Zn3S2Se in #156
functional: DFT-LDA
reciprocal of the direction-averaged inverse hole effective mass: 0.289 mₑ

TlInClBr in #99, +2% [001] uniaxial strain
functional: DFT-LDA
reciprocal of the direction-averaged inverse hole effective mass: 0.243 mₑ
strain energy: 1.005 meV per atom
uniaxial stress σ (positive in tension): 0.603 GPa

BaFe2HfO6 in #146, under biaxial strain of +1% in the (10-10) plane
functional: DFT (PBE)
remark: doubtful
reciprocal of the direction-averaged inverse hole effective mass: 2.060 mₑ

HfOS in #198
functional: revPBE
reciprocal of the direction-averaged inverse hole effective mass: 0.607 mₑ

TaNbO5 in #11, strained +3.38% in shear between [010] and [100]
functional: DFT (PBEsol)
reciprocal of the direction-averaged inverse hole effective mass: 2.274 mₑ

SnZr3SSe7 in #156
functional: GLLB-SC
reciprocal of the direction-averaged inverse hole effective mass: 0.344 mₑ

LuTaO4 in #65
functional: DFT (PBE)
remark: doubtful
reciprocal of the direction-averaged inverse hole effective mass: 2.224 mₑ

Sn3S5Se in #8, strained +0.75% in shear between [100] and [010]
functional: PBE+D3(BJ)
remark: doubtful
reciprocal of the direction-averaged inverse hole effective mass: 0.812 mₑ

Al7As4Sb3 in #160, +1% (0001) biaxial strain, out-of-plane dimension fixed
functional: DFT (PBE)
reciprocal of the direction-averaged inverse hole effective mass: 0.229 mₑ
strain energy: 2.247 meV per atom
average of the two in-plane principal stresses (tension taken as positive): 1.366 GPa

Tl2SnCl6 in #225
functional: DFT (PBEsol)
remark: doubtful
reciprocal of the direction-averaged inverse hole effective mass: 1.440 mₑ

Li5SbO in #216
functional: PBE+D3
reciprocal of the direction-averaged inverse hole effective mass: 0.263 mₑ

Pb2HfSnO6 in P4/mmm, at 15 GPa
functional: revTPSS
reciprocal of the direction-averaged inverse hole effective mass: 0.445 mₑ

Sc3Ga2AlN6 in #8, at p = 16 GPa
functional: r2SCAN meta-GGA
reciprocal of the direction-averaged inverse hole effective mass: 0.589 mₑ

Pb4Zn2SeTe5 in Pm, +0.5% uniaxial strain along [100]
functional: DFT (PBE)
remark: doubtful
reciprocal of the direction-averaged inverse hole effective mass: 0.616 mₑ

BiCuSeO in #129, under biaxial strain of -3% in the (110) plane
functional: DFT (PBEsol)
remark: doubtful: the gap is so narrow that the bands may be inverted
reciprocal of the direction-averaged inverse hole effective mass: 0.424 mₑ
experimental value: BiCuSeO (P4/nmm): hole mass 0.8 m_e (polycrystal, 298 K, density-of-states, undoped, single parabolic band analysis with acoustic phonon scattering, Seebeck and carrier concentration)

YSc2InN4 in #160, under biaxial strain of +1.5% in the (0001) plane
functional: r2SCAN meta-GGA
remark: doubtful
reciprocal of the direction-averaged inverse hole effective mass: 0.645 mₑ

Cd2Hg2Cl3I5 in #25, +3% (001) biaxial strain, out-of-plane dimension fixed
functional: PBE+D3(BJ)
reciprocal of the direction-averaged inverse hole effective mass: 0.929 mₑ
strain energy: 6.901 meV per atom
average of the two in-plane principal stresses (tension taken as positive): 1.082 GPa

MgZn5Se6 in #146
functional: DFT (PBE)
reciprocal of the direction-averaged inverse hole effective mass: 0.303 mₑ

cubic SrTiO3, -3% [111] uniaxial strain
functional: DFT (PBEsol)
reciprocal of the direction-averaged inverse hole effective mass: 1.151 mₑ
strain energy: 9.954 meV per atom
uniaxial stress σ (positive in tension): -8.887 GPa

ZnSnO2 in #99, at p = 1.5 GPa
functional: vdW-DF-cx
remark: doubtful
reciprocal of the direction-averaged inverse hole effective mass: 0.749 mₑ

RbPbI2Br in #123
functional: PBE+D3
reciprocal of the direction-averaged inverse hole effective mass: 0.106 mₑ

Sr2BiNbO6 in Amm2
functional: AM05
remark: doubtful
reciprocal of the direction-averaged inverse hole effective mass: 2.181 mₑ

Ba2SrTi3O9 in #8, under biaxial strain of +0.5% in the (001) plane
functional: PBE+U
remark: doubtful
reciprocal of the direction-averaged inverse hole effective mass: 1.157 mₑ
strain energy: 0.750 meV per atom
average of the two in-plane principal stresses (tension taken as positive): 1.806 GPa

AlNbO4 in #65
functional: DFT (PBE)
reciprocal of the direction-averaged inverse hole effective mass: 1.713 mₑ

Sn2GeMgO4, sheet, +0.8% uniaxial strain along a shortest lattice vector
functional: DFT (PBEsol)
reciprocal of the direction-averaged inverse hole effective mass: 4.025 mₑ
strain energy: 0.186 meV per atom
in-plane uniaxial stress (+ tensile, − compressive): 0.218 N/m

Cu2GaAlO4 in P-3m1
functional: DFT (PBEsol)
remark: doubtful
reciprocal of the direction-averaged inverse hole effective mass: 3.923 mₑ

Ba3AsPO8 in #160, +1.5% [0001] uniaxial strain
functional: PBEsol+D3
reciprocal of the direction-averaged inverse hole effective mass: 2.518 mₑ

HfTe2I2, 2D form
functional: r2SCAN meta-GGA
reciprocal of the direction-averaged inverse hole effective mass: 1.961 mₑ

MgHgSeTe in #25
functional: DFT-LDA
reciprocal of the direction-averaged inverse hole effective mass: 0.126 mₑ

Pb2BiTaO6 in #38
functional: DFT (PBE)
reciprocal of the direction-averaged inverse hole effective mass: 0.670 mₑ

In5ScN6 in Cm
functional: DFT (PBEsol)
reciprocal of the direction-averaged inverse hole effective mass: 0.205 mₑ

ordered In1.5Ga0.5O3 in #146, under biaxial strain of +1.6% in the (10-10) plane
functional: DFT (PBEsol)
remark: doubtful
reciprocal of the direction-averaged inverse hole effective mass: 1.483 mₑ